According to r2SCAN, Y2MgNi16 (R3m) has a work of adhesion on sapphire(0001) (r2SCAN) of 1.84 J/m² and a wetting ratio on sapphire(0001) (r2SCAN) of 0.46.